Computed values

rev-vdW-DF2 run on outward hopping of O atoms at the stepped (211) facet of Ir, 1.4 O atoms/nm², from its most stable site up to 2.15 Å deep to that on the surface (remark: this method missed its lab check; a lower route may have been missed; only for the fall into a nearer minimum, so the whole way out may be far slower; the saddle leads to a state with a displaced host atom) finished: rate prefactor (300 °C) = 1.2e+13 s⁻¹